nickel vanadium oxide NiVO4 in Cmcm, orthorhombic; r²SCAN; energy of formation: -1.85 eV/atom
SrMg3GeN4 in Cm, monoclinic; TASK; computed band gap: 2.34 eV
zinc tantalum oxide Zn3Ta2O8 in C2/c, monoclinic; r²SCAN; energy of formation: -2.44 eV/atom
sodium neodymium telluride NaNd3Te4 in P6_3/mmc, hexagonal; r2SCAN+rVV10; density: 6.15 g/cm³; energy above competing phases: 26 meV/atom; states at Fermi level: 0.39 per eV per atom